Simulation summary

Ge$_{16}$Te$_{68}$Se$_{16}$ glass was studied in r2SCAN+rVV10 (remark: a learned potential made the glass), where its density equals 5.273 g/cm³, its Young's modulus equals 18.4 GPa, its mean coordination equals 2.42, its mean bond length equals 2.662 Å and its formation energy equals 0.0304 eV/atom. Within r2SCAN+rVV10, Si$_{0.84}$Mg$_{0.16}$O$_{1.12}$N$_{0.48}$ glass (remark: a learned potential made the glass) is found to have a density of 2.697 g/cm³, a Young's modulus of 125 GPa, a mean coordination of the cations of 4.11, a mean bond length of 1.743 Å and a formation energy of -2.33 eV/atom. As$_9$Sb$_{60}$Te$_{31}$ glass was studied in r2SCAN+rVV10 (remark: a learned potential made the glass), where its density equals 5.999 g/cm³, its Young's modulus equals 24.6 GPa, its mean coordination equals 2.92, its mean bond length equals 2.870 Å and its formation energy equals 0.0775 eV/atom. Within r2SCAN+rVV10, 58In$_2$O$_3$·31.9ZnO·10.1Ga$_2$O$_3$ glass (remark: a learned potential made the glass) is found to have a density of 6.572 g/cm³, a Young's modulus of 105 GPa, a mean coordination of the cations of 5.23, a mean bond length of 2.105 Å and a formation energy of -1.77 eV/atom. Ge$_{12}$Si$_{26}$As$_{14}$Te$_{48}$ glass was studied in r2SCAN+rVV10 (remark: a learned potential made the glass), where its density equals 4.573 g/cm³, its Young's modulus equals 22.8 GPa, its mean coordination equals 2.89, its mean bond length equals 2.537 Å and its formation energy equals 0.0539 eV/atom. amorphous La38Ti33Hf29 oxide was studied in r2SCAN+rVV10 (remark: a learned potential made the glass), where its density equals 6.440 g/cm³, its Young's modulus equals 105 GPa, its mean coordination of the cations equals 6.38, its mean bond length equals 2.235 Å and its formation energy equals -3.64 eV/atom. 31.5La$_2$O$_3$-46.2ZrO$_2$-22.3Ta$_2$O$_5$ glass (mol%) was studied in r2SCAN+rVV10 (remark: a learned potential made the glass), where its density equals 6.742 g/cm³, its Young's modulus equals 105 GPa, its mean coordination of the cations equals 6.67, its mean bond length equals 2.262 Å and its formation energy equals -3.55 eV/atom. 37Ta$_2$O$_5$-49.3TiO$_2$-13.7HfO$_2$ glass (mol%) was studied in r2SCAN+rVV10 (remark: a learned potential made the glass), where its density equals 6.698 g/cm³, its Young's modulus equals 94.6 GPa, its mean coordination of the cations equals 5.65, its mean bond length equals 1.966 Å and its formation energy equals -3.17 eV/atom. 37B$_2$O$_3$-41.1SiO$_2$-21.9BaO glass (mol%) was studied in r2SCAN+rVV10 (remark: a learned potential made the glass), where its density equals 2.819 g/cm³, its mean coordination of the cations equals 4.08, its mean bond length equals 1.883 Å and its formation energy equals -2.80 eV/atom. Within r2SCAN+rVV10, 84Ta$_2$O$_5$·16Nb$_2$O$_5$ glass (remark: a learned potential made the glass) is found to have a density of 6.925 g/cm³, a Young's modulus of 91.8 GPa, a mean coordination of the cations of 5.65, a mean bond length of 1.956 Å and a formation energy of -3.00 eV/atom. Within r2SCAN+rVV10, 69.5In$_2$O$_3$·20.3ZnO·10.2WO$_3$ glass (remark: a learned potential made the glass) is found to have a density of 6.839 g/cm³, a Young's modulus of 101 GPa, a mean coordination of the cations of 5.50, a mean bond length of 2.128 Å and a formation energy of -1.81 eV/atom. 59Nb$_2$O$_5$·41Ta$_2$O$_5$ glass was studied in r2SCAN+rVV10 (remark: a learned potential made the glass), where its density equals 5.661 g/cm³, its Young's modulus equals 79.1 GPa, its mean coordination of the cations equals 5.56, its mean bond length equals 1.951 Å and its formation energy equals -2.92 eV/atom. Within DFT (r2SCAN), amorphous Zr53Y25Mg22 (remark: a learned potential made the glass) is found to have a density of 4.949 g/cm³, a mean coordination of 12.2, a mean bond length of 3.298 Å and a formation energy of 0.139 eV/atom. Within r2SCAN+rVV10, 62.6SnO$_2$-25.7SiO$_2$-11.7In$_2$O$_3$ glass (mol%) (remark: a learned potential made the glass) is found to have a density of 5.677 g/cm³, a Young's modulus of 106 GPa, a mean coordination of the cations of 5.37, a mean bond length of 2.014 Å and a formation energy of -2.02 eV/atom. Within r2SCAN+rVV10, amorphous Ge23P7Se39S31 (remark: a learned potential made the glass) is found to have a density of 3.408 g/cm³, a Young's modulus of 13.6 GPa, a mean coordination of 2.53, a mean bond length of 2.291 Å and a formation energy of -0.174 eV/atom. 88TiO$_2$·12MgO glass was studied in r2SCAN+rVV10 (remark: a learned potential made the glass), where its density equals 3.859 g/cm³, its Young's modulus equals 119 GPa, its mean coordination of the cations equals 5.59, its mean bond length equals 1.951 Å and its formation energy equals -3.28 eV/atom. Within r2SCAN+rVV10, As$_6$Sb$_{38}$Te$_{20}$Se$_{36}$ glass (remark: a learned potential made the glass) is found to have a density of 5.414 g/cm³, a Young's modulus of 20.2 GPa, a mean coordination of 2.63, a mean bond length of 2.717 Å and a formation energy of -0.0964 eV/atom. Within r2SCAN+rVV10, amorphous Sn49In35Ge16 oxide (remark: a learned potential made the glass) is found to have a density of 6.457 g/cm³, a Young's modulus of 125 GPa, a mean coordination of the cations of 5.73, a mean bond length of 2.068 Å and a formation energy of -1.77 eV/atom. 57ZrO$_2$-39.4SiO$_2$-3.6Al$_2$O$_3$ glass (mol%) was studied in r2SCAN+rVV10 (remark: a learned potential made the glass), where its density equals 4.066 g/cm³, its Young's modulus equals 96.8 GPa, its mean coordination of the cations equals 5.25, its mean bond length equals 1.958 Å and its formation energy equals -3.33 eV/atom. Within r2SCAN+rVV10, As$_8$Se$_{92}$ glass (remark: a learned potential made the glass) is found to have a density of 4.208 g/cm³, a Young's modulus of 11.5 GPa, a mean coordination of 2.08, a mean bond length of 2.371 Å and a formation energy of 0.0679 eV/atom. Within DFT (r2SCAN), glassy Co$_{87}$Zr$_{13}$ (remark: a learned potential made the glass) is found to have a density of 8.505 g/cm³, a mean coordination of 12.5, a mean bond length of 2.595 Å and a formation energy of -0.00481 eV/atom. Within r2SCAN+rVV10, amorphous Si38Ca34Al28 oxide (remark: a learned potential made the glass) is found to have a density of 2.885 g/cm³, a Young's modulus of 90.5 GPa, a mean coordination of the cations of 4.90, a mean bond length of 2.014 Å and a formation energy of -3.21 eV/atom. Al$_{0.42}$Si$_{0.38}$Hf$_{0.2}$O$_{0.99}$N$_{0.533}$ glass was studied in r2SCAN+rVV10 (remark: a learned potential made the glass), where its density equals 4.503 g/cm³, its Young's modulus equals 148 GPa, its mean coordination of the cations equals 4.55, its mean bond length equals 1.864 Å and its formation energy equals -2.48 eV/atom. Within r2SCAN+rVV10, 69.2ZrO$_2$-17.3HfO$_2$-8.1Y$_2$O$_3$-5.4TiO$_2$ glass (mol%) (remark: a learned potential made the glass) is found to have a density of 6.037 g/cm³, a Young's modulus of 132 GPa, a mean coordination of the cations of 6.52, a mean bond length of 2.147 Å and a formation energy of -3.70 eV/atom.